First-principles data

1. orthorhombic RbKNaLiTe$_2$ (#25): PET-OMat-S (machine-learned potential) mixing energy relative to K$_2$NaLiTe$_2$ and Rb$_2$NaLiTe$_2$ in the P-4m2 structure 3.130 meV per atom